Computed values

Sr3HgPtO6 (R-3c) | DFT (r2SCAN) | DOS effective mass md* of the conduction band: 0.49 m₀ | conduction band effective density of states Nc at room temperature: 8.5e+18 per cm³ | splitting between the lowest and second-lowest conduction bands: 1.09 eV | mh: 1.9 m₀ | valence band DOS mass: 4.3 m₀ | effective density of states in the valence band at room temperature: 2.3e+20 per cm³
spinel CdSc2S4 | DFT (r2SCAN) | DOS effective mass md* of the conduction band: 0.31 m₀ | conduction band effective density of states Nc at room temperature: 4.4e+18 per cm³ | splitting between the lowest and second-lowest conduction bands: 0.63 eV | mh: 0.89 m₀ | valence band DOS mass: 2.3 m₀ | effective density of states in the valence band at room temperature: 8.7e+19 per cm³
tetragonal In2GaF5 (I4mm, #107) | r2SCAN+rVV10 | DOS effective mass md* of the conduction band: 1.2 m₀ | conduction band effective density of states Nc at room temperature: 3.2e+19 per cm³ | splitting between the lowest and second-lowest conduction bands: 1.21 eV | mh: 1.5 m₀ | valence band DOS mass: 1.5 m₀ | effective density of states in the valence band at room temperature: 4.5e+19 per cm³
orthorhombic K2MgTe2 (Ibam, #72) | r2SCAN+rVV10 | DOS effective mass md* of the conduction band: 0.26 m₀ | conduction band effective density of states Nc at room temperature: 3.2e+18 per cm³ | splitting between the lowest and second-lowest conduction bands: 0.72 eV | mh: 2.4 m₀ | valence band DOS mass: 4.2 m₀ | effective density of states in the valence band at room temperature: 2.2e+20 per cm³